Calculated properties

compound, symmetry, case, method, remark, result
CsRbH2, R-3m, "(11-20) surface, 4.4 Å film", DFT (PBE), -, distance between the film's outermost nuclei 2.305 Å; shortest distance between two atoms 2.737 Å
Li4Cl3Br(010), "C2/m, monoclinic", thickness t = 3.6 Å, DFT (PBEsol), -, distance between the film's outermost nuclei 2.738 Å
InGaS3(001), "C2/m, monoclinic", thickness t = 7.0 Å, r2SCAN meta-GGA, doubtful: a label or description may not fit the structure that was computed, distance between the film's outermost nuclei 7.121 Å
B1 LiH(110), -, thickness t = 4.2 Å, DFT (PBEsol), -, distance between the film's outermost nuclei 2.757 Å
Li4PH(001), "I41/a, tetragonal", thickness t = 9.0 Å, r2SCAN meta-GGA, -, distance between the film's outermost nuclei 7.614 Å; shortest distance between two atoms 1.810 Å
Hf2CH(10-10), "R-3m, rhombohedral", thickness t = 4.7 Å, DFT (PBEsol), -, distance between the film's outermost nuclei 4.450 Å; shortest distance between two atoms 1.795 Å
trigonal Te(0001), -, thickness t = 7.9 Å, DFT (PBEsol), -, distance between the film's outermost nuclei 5.586 Å
HInO2(100), "Pmn21, orthorhombic", thickness t = 8.1 Å, DFT-LDA, -, distance between the film's outermost nuclei 6.720 Å
bcc Fe, Im-3m, "(111) surface, 4.0 Å film", DFT (PBEsol), -, distance between the film's outermost nuclei 3.041 Å
EuGe2-type BaSi2(11-20), -, thickness t = 4.1 Å, DFT (PBE), -, distance between the film's outermost nuclei 2.312 Å
CaMgH4(001), "P21/m, monoclinic", thickness t = 12.0 Å, DFT (PBE), -, distance between the film's outermost nuclei 11.14 Å; shortest distance between two atoms 1.881 Å
K, Im-3m, "(110) surface, 14.8 Å film", DFT (PBEsol), -, distance between the film's outermost nuclei 11.06 Å
VSnH, P-6m2, "(11-20) surface, 4.9 Å film", DFT (PBEsol), -, distance between the film's outermost nuclei 3.245 Å; shortest distance between two atoms 1.691 Å
KGaF4, I-4m2, "(100) surface, 14.9 Å film", DFT (PBEsol), -, distance between the film's outermost nuclei 13.86 Å
α-AlH3(11-20), -, thickness t = 4.4 Å, DFT (PBEsol), -, distance between the film's outermost nuclei 4.379 Å; shortest distance between two atoms 1.598 Å
AgHF2, R-3m, "(11-20) surface, 7.4 Å film", DFT (PBEsol), -, distance between the film's outermost nuclei 5.533 Å; shortest distance between two atoms 1.142 Å
cubic LuH2(110), -, thickness t = 3.5 Å, DFT (PBEsol), -, distance between the film's outermost nuclei 2.045 Å; shortest distance between two atoms 2.078 Å
cubic RbBH4(001), "F-43m, cubic", thickness t = 7.0 Å, DFT (PBE), -, distance between the film's outermost nuclei 4.952 Å; shortest distance between two atoms 1.231 Å
Rb4HCl3(110), "P4/mmm, tetragonal", thickness t = 12.9 Å, DFT (PBEsol), -, distance between the film's outermost nuclei 9.795 Å; shortest distance between two atoms 2.905 Å
Ca2NH, P-3m1, "(11-20) surface, 7.0 Å film", DFT (PBE), -, distance between the film's outermost nuclei 5.126 Å; shortest distance between two atoms 2.203 Å
Li4NH(110), "I41/a, tetragonal", thickness t = 5.1 Å, r2SCAN meta-GGA, -, distance between the film's outermost nuclei 4.241 Å; shortest distance between two atoms 1.852 Å
Na4H3F(110), "P4/mmm, tetragonal", thickness t = 9.5 Å, DFT (PBEsol), -, distance between the film's outermost nuclei 7.234 Å; shortest distance between two atoms 2.315 Å
CrCS(100), "Pmn21, orthorhombic", thickness t = 7.2 Å, DFT (PBEsol), doubtful: the cell's symmetry or starting geometry may have kept it from a lower structure, distance between the film's outermost nuclei 7.167 Å
tsumgallite (HGaO2), -, "(010) facet, thickness t = 4.5 Å", DFT (PBEsol), -, distance between the film's outermost nuclei 5.312 Å; shortest distance between two atoms 0.990 Å
CsKH2F4(100), "I422, tetragonal", thickness t = 5.9 Å, DFT (PBEsol), -, distance between the film's outermost nuclei 4.105 Å
LiAsSe2(110), "C2/m, monoclinic", thickness t = 21.6 Å, DFT (PBEsol), -, distance between the film's outermost nuclei 19.37 Å
NaH(110), "Fm-3m, cubic", thickness t = 5.1 Å, DFT (PBE), -, distance between the film's outermost nuclei 3.270 Å; shortest distance between two atoms 2.334 Å
LiAg3Pd2H4(010), "Amm2, orthorhombic", thickness t = 9.2 Å, DFT (PBE), -, distance between the film's outermost nuclei 7.920 Å; shortest distance between two atoms 1.685 Å
RbKH2(11-20), "R-3m, rhombohedral", thickness t = 6.2 Å, DFT (PBE), -, distance between the film's outermost nuclei 4.170 Å; shortest distance between two atoms 2.789 Å
Na3HF2(100), "C2/m, monoclinic", thickness t = 15.1 Å, DFT (PBE), -, distance between the film's outermost nuclei 13.41 Å; shortest distance between two atoms 2.248 Å
rock salt LiCl(110), -, thickness t = 12.6 Å, DFT (PBEsol), doubtful, distance between the film's outermost nuclei 10.79 Å; shortest distance between two atoms 2.351 Å
CeCuBi, F-43m, "(110) surface, 4.8 Å film", DFT (PBE), -, distance between the film's outermost nuclei 2.953 Å